## α-quartz SiO₂, B substituting for Si complexed with Li in an interstitial position, charge -1, spin 1/2, about C1 symmetry, nucleus: Li with 3 O at 1.86 to 2.09 Å, 1 B at 2.42 Å and 1 Si at 2.60 Å, part of the defect, 2.6 Å from the atom with the most spin
r2SCAN on HSE06 geometries results
remark: this charge is never the stable one
isotropic hyperfine constant a(⁷Li): 36.8 MHz
⁷Li dipolar hyperfine coupling T (A∥ = a_iso + 2T): 4.11 MHz
e²qQ/h for ⁷Li: 0.16 MHz
site spin magnetisation (Voronoi-cell integration): 0.182 electrons

## β-Ga₂O₃, Zn substituting for Ga complexed with Li in an interstitial position, charge +2, spin 1, on the Ga site with 4 O at a mean 1.84 Å, about Cs symmetry, nucleus: Li with 4 O at 1.87 to 1.97 Å, 1 Zn at 2.50 Å and 1 Ga at 2.51 Å, part of the defect, 1.89 Å from the atom with the most spin
r2SCAN on HSE06 geometries results
isotropic hyperfine constant a(⁷Li): -1.91 MHz
⁷Li dipolar hyperfine coupling T (A∥ = a_iso + 2T): 2.01 MHz
e²qQ/h for ⁷Li: 0.17 MHz
site spin magnetisation (Voronoi-cell integration): 0.003 electrons

## w-AlN, Li substituting for Al complexed with S substituting for N, charge +1, spin 1, about Cs symmetry, nucleus: Li with 4 N at 1.87 to 2.34 Å, 1 S at 2.27 Å and 1 Al at 2.55 Å, part of the defect, 2.1 Å from the atom with the most spin
r2SCAN on HSE06 geometries results
isotropic hyperfine constant a(⁷Li): 8.85 MHz
⁷Li dipolar hyperfine coupling T (A∥ = a_iso + 2T): 1.93 MHz
e²qQ/h for ⁷Li: 0.30 MHz
site spin magnetisation (Voronoi-cell integration): 0.056 electrons